Calculated properties

Task: estimate the result of a mean-field microkinetic model on RPBE//rev-vdW-DF2 (worse than guessing on published processes) for thermal ALD of tungsten films on W(110) from WOCl4, with (CH3)3CNH2 as the second reactant (doses: 10 Pa for 2 s then 100 Pa for 10 s, with 5 s purges) (remark: this model missed its lab check; etching; that may be false, as this functional puts deposition too far uphill; etching may be this functional's error).
Answer: net W loading per cycle at T = 400 °C -0.50 atoms/nm²